Computed values

- Ba2ZrO4(001)/tetragonal BaTiO3(110) interface, lattice match 3: r²SCAN+rVV10 work per unit area to separate the interface into two free surfaces 0.583 J/m², minimum distance across the interface d_min 2.65 angstrom, interface dipole potential step ΔV -0.964 eV
- In2TeO6 (space group P4_2/mnm): r2SCAN ΔEf -1.56 eV atom⁻¹
- Ni4GeSi3 (space group P2_1/m): r2SCAN magnetic moment per atom 0.00 μ_B/atom
- Zr6CuSn2 (space group Cmcm): r²SCAN+rVV10 (remark: the magnetic order is undecided) magnetic moment per atom 0.00 μ_B/atom
- FePt on top of a-HfO2: r2SCAN (remark: a learned potential made the glass; this method failed a lab check: effective work function on HfO₂) eWF 4.74 eV
- Ti6Al26O43 (space group R-3): r2SCAN bulk modulus B0 241 GPa
- Cr(110) deposited on t-ZrO2(100): r²SCAN+rVV10 with HSE06 band edges (remark: this method failed a lab check: a barrier's change between two metals on one substrate) Schottky barrier height for electrons 0.610 eV, Schottky barrier height for holes 5.08 eV
- Im-3m Mo(110) on Cmcm ScGe(111): r²SCAN+rVV10 work per unit area to separate the interface into two free surfaces 4.06 J/m², minimum distance across the interface d_min 2.60 angstrom, contact potential 0.497 eV
- CoGa on InAlAs2(110): r²SCAN with HSE06 band edges (remark: this method failed a lab check: a barrier's change between two contacts on one III–V crystal; this method failed a lab check: a barrier's change between two nitrides or other such compounds on Si or Ge) Schottky barrier height for electrons 0.488 eV, Schottky barrier height for holes 0.872 eV
- ZnS(001)–In interface: r²SCAN with HSE06 band edges (remark: this method failed a lab check: a barrier's change between two contacts on one III–V crystal; this method failed a lab check: a barrier's change between two nitrides or other such compounds on Si or Ge) Schottky barrier height for electrons 1.39 eV, Schottky barrier height for holes 1.96 eV; vs lab value: In on ZnS: Schottky barrier for electrons = 1.5 eV (300 K, n-type)
- SnO2(100) on top of SnS2(0001): r²SCAN+rVV10 with HSE06 band edges valence-band offset (SnO2 minus SnS2) -1.57 eV, conduction-band offset (SnO2 minus SnS2) -0.996 eV
- CaO2H2(0001)/ThO2(111) interface: r²SCAN+rVV10 work per unit area to separate the interface into two free surfaces 0.681 J/m², minimum distance across the interface d_min 1.62 angstrom, interface dipole potential step ΔV -1.31 eV
- Ni(111)/rhombohedral Al2O3(0001) interface: r²SCAN+rVV10 minimum distance across the interface d_min 2.58 angstrom, interface dipole potential step ΔV 0.308 eV
- CaF2(110)/AlGaN2(100) [wurtzite (11-20)] interface, lattice match 2: r²SCAN+rVV10 work per unit area to separate the interface into two free surfaces 1.51 J/m², minimum distance across the interface d_min 1.85 angstrom, interface dipole potential step ΔV -2.71 eV
- YTaN2 (space group P63/mmc): r²SCAN+rVV10 volume 12.0 Å³ per atom
- SrTiO3(100) on top of hexagonal MoS2(0001): r²SCAN+rVV10 with HSE06 band edges valence-band offset (SrTiO3 minus MoS2) -1.19 eV, conduction-band offset (SrTiO3 minus MoS2) 0.701 eV
- zeta-phase Ta4C3: r2SCAN bulk modulus B0 303 GPa
- NaBr(100)/SnF3(100) interface: r²SCAN+rVV10 work per unit area to separate the interface into two free surfaces 0.348 J/m², minimum distance across the interface d_min 2.19 angstrom, interface dipole potential step ΔV -0.387 eV
- Re4YSi2 (space group Cmmm): r2SCAN volume 16.6 Å³ per atom
- CdO(100)/SrSi6N8(100) interface: r²SCAN+rVV10 work per unit area to separate the interface into two free surfaces 2.32 J/m², minimum distance across the interface d_min 1.69 angstrom, interface dipole potential step ΔV -2.16 eV
- SiGe(100)–Ba interface: r2SCAN interface energy -0.774 J/m²
- Al2Si8C9O (space group P2_1): r²SCAN+rVV10, for its lowest face specific surface energy 2.42 J/m², ionization potential of the surface 5.23 eV
- SrNbO3(010)/orthorhombic SrZrO3(010) interface: r²SCAN+rVV10 (remark: this method failed a lab check: work of separation) work per unit area to separate the interface into two free surfaces 2.88 J/m²
- ZnSiAs2(110) on top of cubic GaN(110): r²SCAN+rVV10 with HSE06 band edges valence-band offset (ZnSiAs2 minus GaN) 1.49 eV, conduction-band offset (ZnSiAs2 minus GaN) 0.176 eV